Compound	Symmetry	System	Method	Remark	Highest optical phonon frequency at Γ [cm^-1]
RuMoHf2	P4/mmm	-	PBEsol	without LO-TO splitting	215
TlLi3	Fm-3m	-	r2SCAN	without LO-TO splitting	348
ScY2MgO	P4/mmm	-	HSE06	without LO-TO splitting	360
ordered W0.25Mo0.75Ru	P-6m2	-	MACE-MPA-0 (machine-learned potential)	without LO-TO splitting	167
Zr4Sn3HfN2	Fmmm	-	MACE-MPA-0 (machine-learned potential)	without LO-TO splitting	653
W3Nb	Immm	under 4 GPa pressure	r2SCAN	without LO-TO splitting	270
Al2ZnGeN4	I-42m	-	PBEsol	without LO-TO splitting	727
AlSc2F9	P-3m1	-2.4% equibiaxial strain in (0001), other strain components zero	r2SCAN	without LO-TO splitting	758
PdRb2F5	P4/mmm	under 7.5 GPa pressure	PET-MAD-S 1.6 (machine-learned potential)	without LO-TO splitting	596
CuRh2Mo	I4/mmm	-	r2SCAN	without LO-TO splitting	223
YFe2P2	I4/mmm	on the lattice of YRu2P2	r2SCAN	without LO-TO splitting	345
Al5N2P2As	R3m	-2% uniaxial strain along [1-100]	r2SCAN	without LO-TO splitting	725
zinc tin trioxide	C2/m	-	r2SCAN	without LO-TO splitting	690
Ga2In4P3As3	P3m1	-	PBEsol	doubtful: differences from other cells or methods may come from unequal k-meshes, smearings or other settings; without LO-TO splitting	351
BiZn4CsAs2	P4/mmm	-	HISS	without LO-TO splitting	224
Cr2NbC2	R-3m	[1-100] axis strained uniaxially by -0.75%	PBEsol	without LO-TO splitting	633
CuTi	Pmma	-	r2SCAN	without LO-TO splitting	272
ordered AlAs0.6Sb0.4	Imm2	-	PET-MAD-S 1.6 (machine-learned potential)	without LO-TO splitting	356
GaHgCl4	P-1	-	PET-MAD-S 1.6+D3(BJ) (machine-learned potential)	without LO-TO splitting	387
PbCd2S2Se	Cmc21	-	PET-MAD-S 1.6 (machine-learned potential)	without LO-TO splitting	289
CuRhTi	C2/c	biaxial ε∥ = +4.5%, (010) plane	HSE06	without LO-TO splitting	266
TiIrAuCu	Pmmm	-	PET-OMAD-S (machine-learned potential)	without LO-TO splitting	229
SrClI	P4/nmm	-	PBEsol	without LO-TO splitting	212
Ba2AuAs	Fm-3m	-	WC	without LO-TO splitting	118